Calculated properties

At the DFT-PBEsol level, the band of the antisymmetric Zr-O stretch of OH bonded to In and Zr (mixed with the bend of OH bonded to In and Zr; one mode per cell) at the reacting site after the step O-ZrCl3* + H2O → O-ZrCl2(OH)* + HCl (earlier: ZrCl4 binds at O-H and loses Cl as HCl) on a-InGaZnO4 (6.9 OH/nm²) (1.2 nm² supercell) (remark: not checked against measurements; one small patch, and a learned potential made the glass; other bonds also changed, which the equation doesn't show; the product may have lower forms; rough, from few k-points) shows an infrared intensity (per cell, summed over both in-plane directions) of 31 km/mol. According to harmonic transition-state theory on RPBE//rev-vdW-DF2, CH3C(O)CHC(CH2)O ligand transfer from adsorbed Ir(CH3C(O)CHC(CH2)O)(acac) to the Ir(100) surface leaving adsorbed Ir(acac) (acac: acetylacetonate) (remark: the barrier may be far too high, as the path may not begin at the reactant's lowest pose) has a log10 of the forward rate constant in s⁻¹ (200 °C) of 8.2, a log10 of the forward rate constant in s⁻¹ (300 °C) of 9.4, a log10 of the forward rate constant in s⁻¹ (400 °C) of 10.2 and a log10 of the backward rate constant in s⁻¹ (300 °C, per site at unit coverages) of 9.6. At the rev-vdW-DF2 with HSE06 band edges level, the Li_Al defect in Al7ScN8 in Cm (ordered alloy, Wyckoff position 2a, coordinated by 4 N at an average distance of 1.91 Å, chemical potentials referenced to the elemental phases) (remark: a lower state may be missing; not checked against measurements) shows a formation energy with Fermi level in mid gap of 3.45 eV and a most stable charge with Fermi level in mid gap of -2 e. According to hybrid DFT (HSE06), a Si_Hf-Li_i pair in m-hafnia (most stable geometry for each charge state) (remark: not checked against measurements) has a relaxation volume (charge -1, Fermi level at the valence band top) of 9.5 Å³, a relaxation volume (charge -1, Fermi level at the conduction band bottom) of 9.5 Å³, a slope of the formation energy with tensile biaxial strain in the (001) plane (charge -1, Fermi level at the valence band top) of -214 meV/% and a slope of the formation energy with tensile strain under uniaxial stress along [100] (charge -1, Fermi level at the valence band top) of -135 meV/%. According to HSE06 on r2SCAN geometries, a Ga atom (with a share of the trapped electrons; neighbours O at 1.89, 1.94 and 1.95 Å; nearest metal Ga at 2.60 Å; 2.54 Å from the defect) at interstitial H (charge -1; as a hydroxyl; nearest metals Ga at 2.4 Å, Ga at 2.4 Å, Ga at 2.5 Å, In at 2.6 Å and Ga at 2.8 Å) in amorphous In-Ga-Zn oxide (In:Ga:Zn = 1:4:1) (remark: such values missed their lab check; a learned potential made the glass; metals trap two of the electrons, and in HSE06 such forms are almost never as stable as charge +1; includes a lasting rearrangement of the glass) has a quadrupole coupling C_Q of ⁷¹Ga of 35.4 MHz and a field-gradient asymmetry η of 0.45. According to transition-state theory with Eckart tunneling on PW6B95-D3(BJ)//ωB97X-D3(BJ), gas-phase MoO2I2 + (CH3)3CNH2 ⟶ MoO2((CH3)3CNH)I + HI (remark: the same calculation in ωB97M-V missed its lab check on rates) has a log10 of the rate constant in cm³ molecule⁻¹ s⁻¹ (100 °C, high-pressure limit) of -20.9, a log10 of the rate constant in cm³ molecule⁻¹ s⁻¹ (200 °C, high-pressure limit) of -19.8, a log10 of the rate constant in cm³ molecule⁻¹ s⁻¹ (300 °C, high-pressure limit) of -19.0 and a log10 of the rate constant in cm³ molecule⁻¹ s⁻¹ (400 °C, high-pressure limit) of -18.5. According to PBEsol on HSE06 geometries, Mo on Ti's site in tetragonal SrTiO3 in I4/mcm (charge +1, spin 1/2, about C1 symmetry, nucleus: O with 1 Mo at 1.96 Å, 1 Ti at 1.99 Å and 2 Sr at 2.70 to 2.72 Å, 1.96 Å from the atom with the most spin) (remark: some of the distortion may be the host's own) has an isotropic ¹⁷O hyperfine coupling a of 1.62 MHz, an axial ¹⁷O hyperfine coupling b (A∥ = a + 2b) of -6.08 MHz, a quadrupole coupling eQVzz/h of ¹⁷O of -1.31 MHz and a net spin on the atom (in its Voronoi cell) of 0.048 electrons. At the DFT (r2SCAN) level, the Na_V defect in divanadium nitride in P-31m (remark: not checked against measurements) shows a solution energy (against bulk Na and bulk V) of 3.42 eV. According to CCSD(T)//ωB97X-D3(BJ), the gas-phase ion-pair formation e⁻ + S(NHMe)(NEtMe) → S(NHMe)⁻ + NEtMe⁺ (rearranged) + e⁻ (remark: not checked against measurements) has a thermochemical threshold energy at 0 K of 6.23 eV. According to harmonic transition-state theory on r2SCAN+rVV10//rev-vdW-DF2, Rh(CH2CHCH2)3(ads) → Rh(CH2CHCH2)2(CH2CHCH)(ads) + H(ads) on the Rh(111) surface (remark: the same calculation in rev-vdW-DF2 missed its lab check on barriers; the barrier may be far too high, as the path may not begin at the reactant's lowest pose; it probably has a faster way to split; the slab's lower magnetic state isn't used) has a log10 of the forward rate constant in s⁻¹ (200 °C) of 1.1, a log10 of the forward rate constant in s⁻¹ (300 °C) of 3.3 and a log10 of the forward rate constant in s⁻¹ (400 °C) of 4.8. At the HSE06 on r2SCAN geometries level, an O atom (bonded to 3 Ga; 2.25 Å from the defect) at interstitial H (charge -1; as a hydroxyl; nearest metals Ga at 2.4 Å, Ga at 2.5 Å, Ga at 2.8 Å, Ga at 3.0 Å and Ga at 3.2 Å) in amorphous gallium zinc oxide with an atomic Ga:Zn ratio of 5:1 (remark: such values missed their lab check; a learned potential made the glass; metals trap two of the electrons; includes a lasting rearrangement of the glass) shows a quadrupole coupling C_Q of ¹⁷O of 4.72 MHz. According to harmonic transition-state theory on r2SCAN+rVV10//rev-vdW-DF2, HCOOH(ads) → COOH(ads) + H(ads) on Ru(0001) with 0.6 nm⁻² of preadsorbed para-cymene (1.59 nm² cell, cymene: p-cymene) (remark: the same calculation in rev-vdW-DF2 missed its lab check on clean surfaces' barriers; any barrier to entering the layer is left out) has a log10 of the reaction probability per collision from the gas (300 °C, if the layer doesn't block it) of 0.0. At the PBEsol at r2SCAN's lattice level, the B_C defect in 4H-silicon carbide (4H polytype, charge 0, nearly C3v symmetry, atom: the defect's B, with 4 Si as neighbours) shows a single-atom (Einstein) wavenumber (stiffest axis, with all other atoms held, 96-site cell, one k-point) of 754 cm-1. At the hybrid DFT (HSE06) level, interstitial Ag in MgAl2O4 spinel in Fd-3m (with the pure elements as reservoirs) (remark: a lower state may be missing; not checked against measurements) shows a formation energy with Fermi level in mid gap of 6.65 eV, a most stable charge with Fermi level in mid gap of 1 e, a formation energy with Fermi level at valence band top (charge +3) of 0.86 eV, a formation energy with Fermi level at valence band top (charge +2) of 1.64 eV, a formation energy with Fermi level at valence band top (charge +1) of 3.06 eV and a formation energy with Fermi level at valence band top (charge -1) of 15.94 eV. According to rev-vdW-DF2 + harmonic transition-state theory, O diffusion into the Co/Si-terminated CoSi2(110) surface (O coverage 4.9 nm⁻² (4 per cell), least strongly bound atom, lowest-energy adsorption site → lowest-energy subsurface site (depth ≤ 2.15 Å), others stay on the surface) (remark: not checked against measurements) has a log10 of the rate constant in s⁻¹ (200 °C) of -16.2, a log10 of the rate constant in s⁻¹ (300 °C) of -11.1 and a log10 of the rate constant in s⁻¹ (400 °C) of -7.5. According to ωB97M-V//r2SCAN+rVV10, the reaction GeH3SiH3(g) + H* → GeH3* + SiH4(g) (exchange with a surface group; the molecule's Ge atom gives one of its own H atoms to the leaving group, and takes the surface's) at a surface Ge atom on H-covered Ge(111) (surface cell area 1.25 nm²) (remark: not checked against measurements) has an activation barrier (from the adsorbed state) of 1.61 eV, a transition-state energy (relative to the separated reactants) of 1.33 eV, a reverse barrier (from the adsorbed products) of 1.97 eV and an overall barrier (largest rise from any state to a later one, desorption included) of 1.61 eV. At the HSE06 (partly with r2SCAN force constants) + T-matrix and Boltzmann transport level, a vacancy on the O sublattice of monoclinic zirconium dioxide (CN = 4 O site, neutral charge state, 1e20 cm⁻³, a < b < c) (remark: the same calculation in r2SCAN missed its lab check; the host's anharmonic force constants fit less well than usual; a lower structure may have been missed; this charge state may not be the stable one) shows a lattice thermal conductivity at 300 K (along a) of 10.3 W/(m K), a lattice thermal conductivity at 300 K (along b) of 11.2 W/(m K) and a lattice thermal conductivity at 300 K (perpendicular to a and b) of 9.04 W/(m K). According to ωB97X-D3(BJ), the gas-phase reaction MoH2Cp2 + Si(OCH3)(OSiH3)3 → MoH(OSi(OSiH3)3)Cp2 + CH4 (second reactant: a molecular model of a methoxy group; surface modeled: silica) has a transition-state entropy at 298 K and 1 bar (relative to the separated reactants, singlet path, step 1 of 2) of -219.5 J/(mol K) and a zero-point contribution to the transition-state enthalpy (relative to the separated reactants, singlet path, step 1 of 2) of -3.6 kJ/mol. According to PBEsol on r2SCAN geometries, vacancy-mediated tin diffusion in niobium diboride in P6/mmm (substituting for Nb, as a complex with a vacant Nb site) (remark: not checked against measurements; activation energies built on it missed their lab check) has a migration barrier (within the (001) plane) of 5.19 eV, a upper bound on the migration barrier (in all three dimensions) of 8.40 eV and a top of the highest hop in which the guest moves (above the lowest guest-vacancy pair) of 0.98 eV. At the RPBE-D3//r2SCAN+rVV10 level, SiMe3(NMe2) adsorbed on AlN(10-10), with one F on each top Al and one H on each top N (coverage 1.08 per nm², intact) (remark: not checked against measurements) shows an adsorption energy (negative if bound) of -0.61 eV. According to r2SCAN on r2SCAN+rVV10 geometries, intact adsorbed Mo(NtBu)2(NMe2)2 on hydroxyl-covered (0001) face of alpha-Al2O3 bearing 15.3 bridged OH groups per square nanometre (coverage = 0.73/nm2) has a shift of the vacuum level by the adsorbate (relative to the adsorbate-free surface) of -0.09 eV. According to PBEsol on r2SCAN+rVV10 geometries, a shorted capacitor of polar (Pca21) ZrO2 (001) between C-ended TaC(111) electrodes (8 cation planes thick, rock-salt TaC strained to fit the film, abrupt single-domain model, polarization counted from cubic fluorite) (remark: the same calculation in r2SCAN+rVV10 missed its lab check; an electrode reconstructed; includes any change in the interface's bonding) has a change in the electron barrier on polarization switching (pointing away from the electrode minus toward it) of -0.36 eV. At the LDA on PBEsol geometries level, B randomly substituted for Al in nickel monoaluminide in Pm-3m (11.8 defects per 100 lattice sites, i.e. 24% of the Al sublattice) (remark: the lattice partly rebuilt itself on relaxing; not fully relaxed) shows a density of states at the Fermi level of 0.36 states/(eV atom). At the PBE0-D3(BJ)/SMD//B3LYP-D4 level, Si-N bond breaking by H2O at the SiF2-NH site of the silicon nitride ring model SiF2NH(SiH2NH)3 in water (3 additional explicit water molecules, pure water, associative mechanism) (remark: this method missed its lab check) shows a Gibbs energy of the third intermediate relative to the separated reactants (adduct, 25 °C) of 6.0 kJ/mol, a Gibbs energy of the fourth transition state relative to the separated reactants (Si-N breaks, 25 °C) of 19.6 kJ/mol and a Gibbs energy of the product complex relative to the separated reactants (25 °C) of -20.7 kJ/mol. At the RPBE//rev-vdW-DF2 level, the dissociation of adsorbed MoO2Br2 into adsorbed MoO2Br and Br on H-precovered Mo(321) (10.8 H atoms per nm²) (1.11 nm² surface supercell) (remark: the layer rearranges into a higher form than its reference, and a lower one may exist) shows an energy of the transition state relative to the gas-phase reactant of -2.49 eV. According to r2SCAN+rVV10, the reaction Si-N + CH3OH → Si-OCH3 + H-N of one molecule with one Si-N bond in amorphous Si2N2O (at one 1.74 Å bond picked for a low product, with the attacked Si bonded to 1 O and 3 N, and the leaving N to 3 Si at angles of 115° and 121° to the bond, in the product) (remark: a learned potential made the glass; the attacked bond doesn't fully break) has a distance from the attacked Si to the leaving N of 1.97 Å, a distance from the attacked Si to the molecule's O of 1.66 Å, a distance from the molecule's O to the transferred H of 3.38 Å and a distance from the leaving N to the transferred H of 1.03 Å. According to HISS, a Si dangling bond (backed by three Si, a centre of the Pb family) near the interface of Si(001) surface covered with SiO2 (0.9 Å into the Si from interface 1, total charge -1, reaction: Si-H + H in a bond of the channel → bare Si + H2) (remark: one path at one site in one model; the bonds that change differ from those named; the reactants have a lower arrangement; the same calculation in HSE06 missed its lab check) has a forward barrier of 0.54 eV and a reaction energy (final less initial state) of -0.11 eV. According to hybrid DFT (HSE06), diffusion of interstitial nickel in quartz-type germania (path: the lowest for long-range travel along one line, charge +2) (remark: a rival form or path lies close; not checked against measurements) has a migration volume (positive if pressure raises the barrier) of 4.2 Å³. At the hybrid DFT (HSE06) level, Hf on Si's site next to interstitial Cu in alpha-quartz SiO2 in P3221 (in its lowest form at each charge) (remark: the supercell may bias an open shell's anisotropy; not checked against measurements) shows a slope of the formation energy with tensile biaxial strain in the (001) plane (charge +2, Fermi level at the valence band top) of -87 meV/%, a slope of the formation energy with tensile strain under uniaxial stress along [100] (charge +2, Fermi level at the valence band top, minimum over orientations) of -109 meV/% and a slope of the formation energy with tensile strain under uniaxial stress along [100] (charge +2, Fermi level at the valence band top, maximum over orientations) of 20 meV/%. According to HSE06+D3(BJ), (V_S + H) near the interface of monolayer MoS2 with an overlying amorphous HfO2 film (1L-MoS2 side of interface 1, defect-interface separation 1.5 Å) (remark: one site in one model; the passivant doesn't stay bonded at the defect; its depth differs with its charge) has a net spin moment (charge state -1) of 2 μB, a length of the H atom's shortest bond, to O (charge state -1) of 0.973 Å, an intrinsic atomic orbital (IAO) charge of the H atom (charge state -1) of 0.35 e and a largest Hirshfeld spin of one atom, on Mo (charge state -1) of 0.67 μB. At the HSE06 on r2SCAN geometries level, a Ga atom (bonded to 4 O; to 6 O without the defect; 2.44 Å from the defect) at an O vacancy holding one H (charge -1; as H on metal; the missing O was bonded to 3 Ga; nearest metals Ga at 1.9 Å, Ga at 2.1 Å, Ga at 2.4 Å, Ga at 2.7 Å and Ga at 3.4 Å) in amorphous indium gallium oxide with an atomic In:Ga ratio of 1:2 (remark: such values missed their lab check; a learned potential made the glass; it may ionize in a larger cell; metals trap two of the electrons, and in HSE06 such forms are almost never as stable as charge +1) shows a quadrupole coupling C_Q of ⁷¹Ga of 24.7 MHz. At the r2SCAN+rVV10 with HSE06 band edges level, the Au_Cd defect in wurtzite cadmium sulphide (optimal growth conditions for doping, Au at 0 eV and Cd at -1.39 eV on a chemical-potential scale where the pure elements are 0) (remark: an unsure finite-size correction; not checked against measurements) shows a formation energy with Fermi level at valence band top (charge +3) of 1.58 eV.